DFT results

Mo adatom on bare InAs(110) by r2SCAN+rVV10 (remark: the adatom is metastable, as it's lower once it enters or rearranges the surface; it lies within the top layers, so is no ordinary adatom; functionals disagree on its spin) → distance to the closest As atom at the energetically most favorable site 2.53 Å, z_ad − z_top(clean) at the lowest-energy site -0.32 Å, Bader charge q in the most favorable site 0.52 e, magnitude of the Hirshfeld atomic spin population N↑ − N↓ of the adatom at the minimum-energy site 3.00 μB